Simulation summary

crystal, space group, case, theory, remark, Δγ per 1% of sites (dilute random solution estimate) [mJ/m²]
cubic Ru, "Fm-3m, #225", Ru-site Sb at the (111) ISF, r²SCAN (VASP), this method missed its lab check; the reference site may not be converged, 39.0
Cu, Fm-3m, Ru on Cu's site at the extrinsic stacking fault on (111), DFT-r2SCAN, this method missed its lab check, 3.3